Compound & Symmetry & System & Theory & Maximum site-projected spin moment [μB] \\
\hline
MgVO3 & Cmcm & (100) biaxial strain, ε_∥ = +2.4%, ε_⊥ = 0 & DFT-LDA & 0.980 \\